Calculated properties

When the BaSrSeTe (11-20) surface [R3m] (11.6 Å film) is calculated with PBEsol+D3(BJ), the calculated minimum direct energy gap is 1.399 eV.